DFT results

| formula | space group | functional | result |
|---|---|---|---|
| Sc5Te3 | Pnma, orthorhombic | DFT-r2SCAN | ΔH_f -0.98 eV atom⁻¹ |
| ErPt2Si | Pnma, orthorhombic | DFT-r2SCAN | shear modulus 60 GPa; Young's modulus E 162 GPa |